Simulation summary

Calculations on the (321) surface of La3Te4 (I-43d) with PBEsol yield a surface energy γ of 0.60 J m-2.